ScGa3N4 (P-43m) by LDA (VWN) (remark: doubtful: it includes the strain energy of another functional's geometry) => ScN–GaN mixing energy (F-43m endmembers as reference) 67.00 meV per atom
tetragonal ordered Sc0.375Ga0.625N (No. 119) by LDA (VWN) (remark: doubtful: it includes the strain energy of another functional's geometry) => ScN–GaN mixing energy (F-43m endmembers as reference) 84.49 meV per atom